When K4Sb2O5 (Amm2) (-2.4% uniaxial strain along [001]) is calculated with GGA-PBE (remark: doubtful), the strain energy is 1.632 meV per atom. When Sn2Si3C5 (R3m) (+2% biaxial strain in the (10-10) plane) is calculated with MACE-MPA-0 (machine-learned potential), the strain energy is 11.04 meV per atom and the mean in-plane stress σ_∥ (positive = tensile) is 6.701 GPa. When orthorhombic GaInAsSb (Pmm2) (+1.6% biaxial strain in the (100) plane) is calculated with GGA-PBE, the strain energy is 4.770 meV per atom and the mean in-plane stress σ_∥ (positive = tensile) is 1.528 GPa. When monoclinic SnSi₂O₆ (C2) (-0.75% biaxial strain in the (001) plane) is calculated with CHGNet 0.3.0 (machine-learned potential), the strain energy is 0.155 meV per atom and the mean in-plane stress σ_∥ (positive = tensile) is -0.204 GPa. When cubic Al₃BSb₄ (P4̄3m) (-3% uniaxial strain along [001]) is calculated with SevenNet-0 (machine-learned potential), the strain energy is 1.946 meV per atom and the uniaxial stress (+ tensile, − compressive) is -0.764 GPa. We ran CHGNet 0.3.0 (machine-learned potential) on NiAlF5 (C2/m) (+1.6% biaxial strain in the (001) plane, other dimensions held) and found that its strain energy is 4.221 meV per atom and its mean in-plane stress σ_∥ (positive = tensile) is 3.427 GPa. We ran PET-OMat-S+D3(BJ) (machine-learned potential) on HfZrSi2O8 (I-4m2) (+4.5% shear strain between [110] and [001]) and found that its strain energy is 7.388 meV per atom and its shearing stress is 4.808 GPa. We ran GGA-PBE on trigonal ScInCu₂O₄ (P3̄m1) (+1.5% biaxial strain in the (11-20) plane, other dimensions held) and found that its strain energy is 6.122 meV per atom and its mean in-plane stress σ_∥ (positive = tensile) is 4.883 GPa. We ran PET-OMAD-S (machine-learned potential) on orthorhombic MoPAs (Cmc2₁) (+3.6% uniaxial strain along [100], other dimensions held) and found that its strain energy is 14.15 meV per atom and its uniaxial stress (+ tensile, − compressive) is 7.998 GPa. We ran rev-vdW-DF2 on monoclinic Sn₂Ge₂Se₃Te (Pm) (-1.5% biaxial strain in the (001) plane) and found that its strain energy is 3.324 meV per atom and its mean in-plane stress σ_∥ (positive = tensile) is -1.259 GPa. We ran PET-OMat-S (machine-learned potential) on LiCu2P2 (I4/mmm) (-1.2% uniaxial strain along [001]) and found that its strain energy is 1.150 meV per atom and its uniaxial stress (+ tensile, − compressive) is -2.100 GPa. When trigonal HgCd₅S₆ (P3m1) (+3.38% shear strain between [0001] and [11-20]) is calculated with MACE-MPA-0 (machine-learned potential), the strain energy is 1.194 meV per atom and the shearing stress is 0.427 GPa. We ran PET-MAD-S 1.6+D3(BJ) (machine-learned potential) on cubic ZnN₂O₆ (Pa3̄) (-1.5% uniaxial strain along [111]) and found that its strain energy is 0.442 meV per atom and its uniaxial stress (+ tensile, − compressive) is -0.814 GPa. We ran GGA-PBE on Cd3Zn3C2Te2 (Cmm2) (+3.6% biaxial strain in the (001) plane, other dimensions held) and found that its strain energy is 22.48 meV per atom and its mean in-plane stress σ_∥ (positive = tensile) is 4.411 GPa. We ran MACE-MPA-0 (machine-learned potential) on orthorhombic Ta₂LiKO₆ (Pmm2) (+1.6% uniaxial strain along [010]) and found that its strain energy is 2.904 meV per atom and its uniaxial stress (+ tensile, − compressive) is 4.444 GPa. We ran PET-OMAD-S (machine-learned potential) on a two-dimensional structure of PtSn₂ZrSe₈ (+0.75% biaxial strain in its plane) and found that its strain energy is 0.957 meV per atom and its average in-plane stress (tensile positive) is 0.498 N/m.